| compound | symmetry | method | result |
|---|---|---|---|
| Cr₄HfW | F4̄3m | DFT-r2SCAN | absorption cross section per unit volume of a small sphere in water from 400 to 700 nm 7.7 μm²/μm³; absorption cross section per unit volume of a small sphere in water from 700 to 1350 nm 2.5 μm²/μm³ |
| B₃BiF₁₂ | P6₃/m | DFT-r2SCAN | mean Bader atomic volume of bismuth 15.2 Å^3; mean Bader atomic volume of boron 1.0 Å^3; mean Bader atomic volume of fluorine 14.4 Å^3 |